First-principles data

DFT-r2SCAN predicts that the (1 0 2) facet of chalcopyrite zinc tin diarsenide has a surface energy of 0.70 J/m2.
r²SCAN+rVV10 gives the (001) surface of Cd3MnTe4 (space group Pmm2) a surface energy of 0.54 J/m2.
DFT-r2SCAN gives the (0 1 1) facet of AuCa2N (space group #63) a surface energy of 0.78 J/m2.
DFT-r2SCAN predicts that the (100) surface of Na2Pd6B (space group Fm-3m) has a surface energy of 1.27 J/m2.
DFT-r2SCAN predicts that the (1 1 1) facet of beta-Mn-type CMo3Re2 has a surface energy of 3.14 J/m2.
DFT-r2SCAN gives the (1 1 1) facet of AuCd3 (space group #221) a surface energy of 0.45 J/m2.
DFT-r2SCAN predicts that the (10-12) facet of HoMn2 (space group #194) has a surface energy of 1.45 J/m2.
DFT-r2SCAN predicts that the (100) surface of CaTe (space group Pm-3m) has a surface energy of 0.14 J/m2.
DFT-r2SCAN gives the (110) surface of VMo4Si3 (space group I4/mcm) a surface energy of 2.40 J/m2.
DFT-r2SCAN predicts that the (1 0 1) facet of AlCo6Fe5 (space group #139) has a surface energy of 2.89 J/m2.
DFT-r2SCAN gives the (1 3 0) facet of MgN2Ti4 (space group #63) a surface energy of 1.67 J/m2.
r²SCAN+rVV10 gives the (0 0 1) facet of As2CaHfO8 (space group #12) a surface energy of 0.84 J/m2.
DFT-r2SCAN gives the (321) surface of Ti6IrAu (space group Pm-3) a surface energy of 2.20 J/m2.
DFT-r2SCAN predicts that the (1 1 3) facet of Co2In4Tc (space group #123) has a surface energy of 1.20 J/m2.
DFT-r2SCAN gives the (0 0 1) facet of AgAl2CuSe4 (space group #121) a surface energy of 0.34 J/m2.
DFT-r2SCAN predicts that the (1 0 0) facet of AlS6Y3 (space group #58) has a surface energy of 0.82 J/m2.
DFT-r2SCAN predicts that the (301) surface of MoNi8 (space group I4/mmm) has a surface energy of 2.32 J/m2.
r²SCAN+rVV10 predicts that the (1 1 2) facet of Ba2BiInS5 (space group #36) has a surface energy of 0.70 J/m2.
r²SCAN+rVV10 gives the (0001) facet of Pd3S2Tl2 (space group #166) a surface energy of 0.53 J/m2.
DFT-r2SCAN predicts that the (0 1 1) facet of AuCaSn (space group #44) (remark: perhaps lowered by a distortion) has a surface energy of 0.74 J/m2.
r²SCAN+D4 gives the (1 0 1) facet of TiS3 (titanium trisulphide) (space group #11) a surface energy of 0.28 J/m2.
DFT-r2SCAN predicts that the (1 1 0) facet of wurtzite-stannite Cu2MnS4Si has a surface energy of 0.37 J/m2.
r²SCAN+rVV10 predicts that the (0 1 0) facet of Hf2Sn (space group #62) has a surface energy of 1.89 J/m2.
DFT-r2SCAN gives the (1 1 0) facet of CoGa2Mn (space group #123) a surface energy of 1.41 J/m2.
r²SCAN+rVV10 gives the (10-11) surface of Nb3Mo3AlSn (space group R3) a surface energy of 2.68 J/m2.
DFT-r2SCAN predicts that the (10-10) facet of Al3CZr5 (space group #193) has a surface energy of 1.70 J/m2.
DFT-r2SCAN predicts that the (10-11) facet of O2RbSc (space group #166) has a surface energy of 0.56 J/m2.
DFT-r2SCAN gives the (0 1 2) facet of Al3Nb12Ta (space group #47) a surface energy of 2.52 J/m2.
DFT-r2SCAN predicts that the (10-10) surface of TiMoN2 (space group P63/mmc) has a surface energy of 2.10 J/m2.
DFT-r2SCAN gives the (1 1 2) facet of Cu2LuO4 (space group #88) (remark: may be polar) a surface energy of 1.63 J/m2.
r²SCAN+rVV10 predicts that the (0001) facet of Bi2Sb2Te3 (space group #166) has a surface energy of 0.23 J/m2.
DFT-r2SCAN predicts that the (1 3 0) facet of CuRhZr (space group #63) has a surface energy of 1.68 J/m2.